{"compound": "ordered ZnTe0.5Se0.5", "space_group": "I-42d, tetragonal", "system": "(102) slab, Zn termination above Zn2Te2Se2", "method": "r²SCAN+rVV10", "outward displacement of the outermost Zn atoms relative to the slab centre [Å]": -0.53}
{"compound": "stannite-type CZTSe", "system": "(001) slab, a half-occupied layer of Cu termination above 2 Se", "method": "DFT (r2SCAN)", "outward displacement of the outermost Cu atoms relative to the slab centre [Å]": -1.16}
{"compound": "half-Heusler YNiBi", "space_group": "F-43m", "system": "(100) surface, ending in half a plane of Ni over YBi", "method": "DFT (r2SCAN)", "outward displacement of the outermost Ni atoms relative to the slab centre [Å]": -0.49}
{"compound": "ThCr2Si2-type HoIr2Si2", "system": "(101) slab, a half-occupied layer of Ho termination above Ir", "method": "DFT (r2SCAN)", "outward displacement of the outermost Ho atoms relative to the slab centre [Å]": -0.24}
{"compound": "RuZn3", "space_group": "I4/mmm, tetragonal", "system": "(001) slab, a half-occupied layer of Zn termination above Zn", "method": "DFT (r2SCAN)", "outward displacement of the outermost Zn atoms relative to the slab centre [Å]": -0.22}
{"compound": "Ba3Ga2ZrO8", "space_group": "P-3m1, trigonal", "system": "(11-22) slab, Ga termination above BaO", "method": "DFT (r2SCAN)", "outward displacement of the outermost Ga atoms relative to the slab centre [Å]": -0.69}
{"compound": "tetragonal arsenic pentoxide", "system": "(101) slab, As termination above O and O", "method": "DFT (r2SCAN)", "outward displacement of the outermost As atoms relative to the slab centre [Å]": -0.04}
{"compound": "α-polonium", "system": "(210) slab, a half-occupied layer of Po termination above Po", "method": "r²SCAN+rVV10", "outward displacement of the outermost Po atoms relative to the slab centre [Å]": -0.21}
{"compound": "Ba3Ti2S7", "space_group": "I4/mmm, tetragonal", "system": "(110) slab, a half-occupied layer of S termination above Ba3Ti2S3", "method": "DFT (r2SCAN)", "outward displacement of the outermost S atoms relative to the slab centre [Å]": -0.16}
{"compound": "Sr2ZnRuO6", "space_group": "C2/m, monoclinic", "system": "(001) slab, a half-occupied layer of Zn termination above O", "method": "DFT (r2SCAN)", "outward displacement of the outermost Zn atoms relative to the slab centre [Å]": -0.58}
{"compound": "Al2CS", "space_group": "I-42d", "system": "(001) surface, ending in half a plane of Al over CS", "method": "DFT (r2SCAN)", "outward displacement of the outermost Al atoms relative to the slab centre [Å]": -0.41}
{"compound": "tetragonal TiIr", "system": "(001) slab, a half-occupied layer of Ti termination above Ir", "method": "DFT (r2SCAN)", "outward displacement of the outermost Ti atoms relative to the slab centre [Å]": -0.38}